| crystal | space group | case | method | remark | result |
|---|---|---|---|---|---|
| Ba<sub>2</sub>Lu<sub>2</sub>O<sub>5</sub> | P4/mmm | at p = 12 GPa | r2SCAN+SOC | - | calculated VBM–CBM gap 1.93 eV |
| CsKSe | P4<sub>2</sub>/mmc | using the CsKS cell parameters | r²SCAN | - | calculated smallest valence-to-conduction band gap at the same k-point 2.296 eV |
| NbSnS<sub>2</sub>Se<sub>2</sub> | P-6m2 | at p = 2 GPa | PBEsol+DMFT | - | calculated VBM–CBM gap 0.00 eV |
| ZrCuIn2 | P4/mmm | on the lattice of ZrAgIn2 | HSE06 | - | calculated VBM–CBM gap 0.00 eV |
| RhNi<sub>2</sub>Ag<sub>3</sub> | P4/mmm | - | PBEsol | - | lowest optical phonon frequency at Γ (imaginary shown as negative) 73.07 cm-1 |
| Pt<sub>8</sub>Co<sub>2</sub>ZnHg | I4/mmm | - | PBEsol | - | lowest optical phonon frequency at Γ (imaginary shown as negative) 54.41 cm-1 |
| Zn<sub>2</sub>GeSiN<sub>4</sub> | Pm | - | r²SCAN | - | density 5.404 g/cm3; ⟨d<sub>NN</sub>⟩ 1.803 angstrom; a-axis lattice constant 5.056 angstrom; lattice constant b 3.092 angstrom; c-axis lattice parameter 5.652 angstrom; angle β between the conventional lattice vectors a and c 90.53 ° |
| Cs<sub>2</sub>HgClBr<sub>3</sub> | Immm | (100) biaxial strain, ε = +1% | r²SCAN | - | volume per atom 39.4 Å³ per atom |
| VAsP | C2/m | - | r²SCAN | without LO-TO splitting | highest optical phonon frequency at Γ 391 cm-1 |
| AtBr<sub>3</sub> | Cmc2<sub>1</sub> | using the AtCl<sub>3</sub> cell parameters | rVV10 | without LO-TO splitting | highest optical phonon frequency at Γ 202 cm-1 |
| Ca<sub>3</sub>SbBr<sub>2</sub>Cl | P4/mmm | - | WC | - | reciprocal of the direction-averaged inverse hole effective mass 0.322 mₑ |
| ScWN3 | P21/m | - | r²SCAN | - | conduction-band effective mass 0.49 mₑ |